(11-20) Al2B3As5 surface in No. 160, 5.4-Å-thick slab by PET-OMAD-S (machine-learned potential) → surface energy 0.75 J/m2
(100) ordered Sn0.5Ge0.5O2 surface in No. 65, 6.5-Å-thick slab by vdW-DF-cx (remark: doubtful: it includes the strain energy of another functional's geometry) → surface energy 1.14 J/m2
(010) Ge2N2O surface in No. 36, 11.7-Å-thick slab by PET-OMAD-S (machine-learned potential) → surface energy 1.56 J/m2
(001) TaSi2 surface in No. 139, 16.3-Å-thick slab by revPBE (remark: doubtful: it includes the strain energy of another functional's geometry) → surface energy 1.86 J/m2
(11-20) Sn2CGe surface in No. 160, 3.9-Å-thick slab by PBEsol → surface energy 0.56 J/m2
InAlPSb in P3m1, (11-20) surface, 6.4 Å film by SevenNet-0 (machine-learned potential) → surface energy 0.32 J/m2
(110) rock-salt HfC surface, 4.8-Å-thick slab by PBE (remark: doubtful: it includes the strain energy of another functional's geometry) → surface energy 3.71 J/m2 [expt.: HfC (phase not stated): mean surface energy = 2.13 J/m² (1723 K, multiphase equilibrium)]
(110) MnAu2Al surface in No. 225, 8.9-Å-thick slab by MACE-MPA-0 (machine-learned potential) → surface energy 0.84 J/m2
(010) TaNb2N3 surface in No. 8, 8.8-Å-thick slab by PBE (remark: doubtful: it includes the strain energy of another functional's geometry) → surface energy 3.04 J/m2
TaNbWC3 in Imm2, (010) surface, 4.4 Å film by PET-MAD-S 1.6 (machine-learned potential) → surface energy 1.48 J/m2
(110) ordered Hf0.5Zr0.5O2 surface in No. 88, 7.1-Å-thick slab by PBEsol → surface energy 1.15 J/m2
(001) ordered Zr0.4Ti0.6N surface in No. 12, 9.8-Å-thick slab by PBE (remark: doubtful: it includes the strain energy of another functional's geometry) → surface energy 1.82 J/m2